First-principles data

compound & space group & theory & remark & ΔH$_{mix}$ relative to Si$_{3}$N$_{4}$ (P63/m) and Ge$_{3}$N$_{4}$ (P63/m) [meV/atom] \\
\hline
monoclinic Si$_{3}$Ge$_{3}$N$_{8}$ & #6 & PBE+D3(BJ) & doubtful: it includes the strain energy of another functional's geometry & 14.99 \\